Simulation summary

According to r2SCAN meta-GGA, CrNb10VAsTe15 in Pm (remark: the magnetic order is undecided) has a net magnetic moment μ of 0.13 μB per atom.
According to r2SCAN+rVV10, CaWN₂ (calcium tungsten nitride) in P6₃/mmc, no. 194 has a net magnetic moment μ of 0.00 μB per atom.
According to r2SCAN+rVV10, ZrTe₂ (zirconium telluride) in P6₃mc, no. 186 has a net magnetic moment μ of 0.00 μB per atom.
At the r2SCAN+D4 level, GeS₂ in P4̄c2, no. 116 shows a net magnetic moment μ of 0.00 μB per atom.
At the r2SCAN meta-GGA level, CsTa₁₈Nb₄S₄ (cesium tantalum niobium sulfide) in P4/mmm, no. 123 shows a net magnetic moment μ of 0.00 μB per atom.
According to r2SCAN meta-GGA, ScGeSb in P4/nmm has a net magnetic moment μ of 0.00 μB per atom.
At the r2SCAN meta-GGA level, CuPdZr₄Ge₄P₂S₂ in P4̄m2, no. 115 shows a net magnetic moment μ of 0.00 μB per atom.
According to HSE06+D3, Rb3Mg2ZnAs3 in Cmme has a net magnetic moment μ of 0.00 μB per atom.
According to r2SCAN meta-GGA, Zr₃₀In₅CBi₁₈ in P3̄1m, no. 162 has a net magnetic moment μ of 0.00 μB per atom.
At the r2SCAN meta-GGA level, Ta₁₆Ni₃Si₄ (tantalum nickel silicide) in P422, no. 89 shows a net magnetic moment μ of 0.00 μB per atom.
At the HSE06 hybrid DFT level, Cu₂SiO₃ in P2₁2₁2₁, no. 19 shows a net magnetic moment μ of 0.00 μB per atom.
At the HSEsol level, Li₂ZrI₆ (lithium zirconium iodide) in P4₂/mnm, no. 136 shows a net magnetic moment μ of 0.00 μB per atom.